Simulation summary

## HfSeTe in C2, no. 5
r²SCAN+rVV10 results
theoretical band-gap energy: 0.00 eV

## In2YKCl6 in R3, no. 146, [1-100]–[0001] shear strain: +4.5%
PBEsol results
directional harmonic mean hole mass ⟨1/mh*⟩⁻¹: 2.688 mₑ
elastic strain energy: 1.162 meV atom⁻¹
τ: 0.252 GPa

## K4Cd4As2BiSb in I4mm, no. 107, -2.4% (110) biaxial strain
PBEsol results
elastic strain energy: 6.399 meV atom⁻¹
mean biaxial stress (tension positive): -1.539 GPa

## Ni4PtCo in Pm, no. 6
HSE06 results
net spin moment: 0.97 μB/atom

## LaAlHfO5 in C2/c
r2SCAN results
cell volume per atom: 13.1 Å³ per atom

## FeSbO4 in I4_1md, no. 109, +2.4% (001) biaxial strain
HSE03 results
theoretical band-gap energy: 2.60 eV

## Ni2CoSi4 in R-3m, no. 166, at the lattice parameters of CoNi2Ge4
PBEsol results
mean density of states in a window of roughly ±0.2 eV centred on EF: 0.441 states/eV per atom

## C5H8S3 in C2/c, no. 15
r²SCAN+D3(BJ) results
theoretical band-gap energy: 2.47 eV

## ZnNa2SiSe4 in I-4, no. 82
PBEsol results
conduction-band effective mass: 0.21 mₑ

## Lu2CuO4 in I4/mmm
MACE-MPA-0 (machine-learned potential) results
isotropic shear modulus μ (Hill approximation): 54.80 GPa
Hill Young's modulus EH: 147.6 GPa
elastic constant C11: 305.4 GPa
elastic constant C12: 166.2 GPa
elastic constant C13: 58.27 GPa
elastic constant C33: 284.7 GPa

## PtNiMg4Ba2 in Pm, no. 6
PBEsol results
mean Ni-site bond distance (CN = 9): 2.922 angstrom

## MnSe2 in R-3m, no. 166
rev-vdW-DF2 results
enthalpy of formation: -0.45 eV atom⁻¹
experimental value: MnSe2 (Pa-3): formation enthalpy = -180.5 kJ/mol (298 K)

## In4Ni2Pt in R-3m, no. 166
LDA (VWN) results
mean density of states in a window of roughly ±0.2 eV centred on EF: 0.553 states/eV per atom

## GaAu2CoSc4 in R-3m, no. 166
PET-OMat-S (machine-learned potential) results
elastic constant C44: 25.98 GPa
νH: 0.355
longitudinal acoustic velocity (polycrystalline average): 4.188 km s⁻¹
S-wave velocity of the polycrystalline material: 1.984 km s⁻¹
θD^el: 250.9 K

## TaCaO3 in I4/mcm, no. 140
r2SCAN results
ρ: 7.198 g cm⁻³
nearest-neighbor distance averaged over all atoms: 2.115 angstrom
lattice parameter a: 5.547 angstrom
c lattice constant: 8.068 angstrom
mean Ca-site bond distance (CN = 12): 2.814 angstrom

## wurtzite CdS, +1% uniaxial strain parallel to [1-100]
rSCAN results
conduction-band effective mass: 0.14 mₑ
experimental value: unstrained CdS (wurtzite, P63mc): electron mass = 0.21 m_e (300 K)